Calculated properties

Formula  System  Functional  Remark  Favored charge state under n-type-limit conditions, EF = EC of Si0.75Ge0.25 [e]
V_Si near the interface of HfO2/SiO2 on Si0.75Ge0.25(001) strained to Si  depth 7.3 Å into Si0.75Ge0.25 from interface 1 (top Si0.75Ge0.25(001)/SiO2 interface), bonded to 2 Ge and 2 Si  HISS  one site in one model; shallow levels aren't counted; a nearby site is lower; a lower state of another sort isn't counted  -2